Calculated properties

At the PBE0-D3(BJ)//ωB97X-D3(BJ) level, the appearance of F⁺ from gaseous WF(OH) under electron impact (co-products: W(OH) + 2 e⁻) (remark: not checked against measurements; a ground state's spin is unsure) shows a thermochemical reaction threshold ΔE(0 K) of 23.66 eV.
At the ωB97M-V//ωB97X-D3(BJ) level, ion-pair production in the gas phase (e + WF₅(SH) → WF₅⁺ + SH⁻ + e) (remark: not checked against measurements) shows a thermochemical reaction threshold ΔE(0 K) of 9.08 eV.
According to r2SCAN-D4//ωB97X-D3(BJ), the gas-phase dissociative ionization e⁻ + MoCp → Mo⁺ + Cp + 2 e⁻ (remark: not checked against measurements) has a thermochemical reaction threshold ΔE(0 K) of 9.57 eV.
According to r2SCAN-D4//ωB97X-D3(BJ), the gas-phase dissociative electron attachment e⁻ + Ge(vinyl)4 → Ge(vinyl)3 + C2H3⁻ (remark: not checked against measurements) has a thermochemical reaction threshold ΔE(0 K) of 2.81 eV.
According to ωB97M-V//ωB97X-D3(BJ), the gas-phase dissociative ionization e⁻ + SiH3(CH2SiMe3) → SiH2(CH2SiMe3)⁺ (rearranged) + H + 2 e⁻ (remark: not checked against measurements) has a thermochemical reaction threshold ΔE(0 K) of 9.91 eV.
At the B2GP-PLYP-D3(BJ)//ωB97X-D3(BJ) level, the reaction GaF₂Cl(g) + e⁻ → GaF₂⁺(g) + Cl⁻(g) + e⁻ (remark: not checked against measurements) shows a thermochemical reaction threshold ΔE(0 K) of 9.82 eV.
According to B2GP-PLYP-D3(BJ)//ωB97X-D3(BJ), the gas-phase dissociative ionization e⁻ + LaCl3(NHMe2) → LaCl3⁺ + HNMe2 + 2 e⁻ (remark: not checked against measurements) has a thermochemical reaction threshold ΔE(0 K) of 11.66 eV.
According to ωB97M-V//ωB97X-D3(BJ), the gas-phase ion-pair formation e⁻ + GeH2Et2 → GeHEt2⁺ + H⁻ + e⁻ (remark: not checked against measurements) has a thermochemical reaction threshold ΔE(0 K) of 9.33 eV.
According to B2GP-PLYP-D3(BJ)//ωB97X-D3(BJ), the appearance of Cl⁺ from gaseous SiFCl₂ under electron impact (co-products: SiFCl + 2 e⁻) (remark: not checked against measurements) has a thermochemical reaction threshold ΔE(0 K) of 15.64 eV.
According to ωB97M-V//ωB97X-D3(BJ), the gas-phase ion-pair formation e⁻ + Mo(EtCp)(CO)(NO) → Mo(CO)(NO)⁺ + EtCp⁻ + e⁻ (remark: not checked against measurements; the double hybrid and the other functionals disagree; spin-contaminated) has a thermochemical reaction threshold ΔE(0 K) of 9.82 eV.
At the PBE0-D3(BJ)//ωB97X-D3(BJ) level, the gas-phase dissociative ionization e⁻ + W(CO)5(CNMe) → W(CO)5 + CNMe⁺ + 2 e⁻ (CNMe: methyl isocyanide) (remark: not checked against measurements) shows a thermochemical reaction threshold ΔE(0 K) of 13.46 eV.
According to PBE0-D3(BJ)//ωB97X-D3(BJ), the gas-phase dissociative ionization e⁻ + MgMe → Mg⁺ + CH3 + 2 e⁻ (remark: not checked against measurements) has a thermochemical reaction threshold ΔE(0 K) of 8.69 eV.